First-principles data

Calculations on Zn₁₂GaAl₃Sb₈Te₁₀ (space group P2₁2₁2, #18) with r²SCAN+rVV10 with the gap of HSE06, with independent particles yield a n_max at 1550 nm of 3.13. With r²SCAN+rVV10 with the gap of HSE06, with independent particles, we obtain for MoN₂H₂ (space group P6₃/mmc, #194) a n_max at 1550 nm of 3.25. Calculations on GaAs with r²SCAN with the gap of HSE06, with independent particles yield a n_max at 1550 nm of 3.27. With r²SCAN+rVV10 with the gap of HSE06, with independent particles, we obtain for PtIn₂Se₄ (space group I4/m, #87) a n_max at 1550 nm of 2.98. With r²SCAN+rVV10 with the gap of HSE06, with independent particles, we obtain for Ag₂Ga₂Te₃Se (space group C2, #5) a n_max at 1550 nm of 3.04. With r²SCAN+rVV10 with the gap of HSE06, with independent particles, we obtain for 2H-WSeS a n_max at 1550 nm of 3.67. With r²SCAN with the gap of HSE06, with independent particles, we obtain for Li₂AsP (space group P2₁/c, #14) (gap: HSE06, wavelength: 1550, height: 310) a n_max at 1550 nm of 3.28.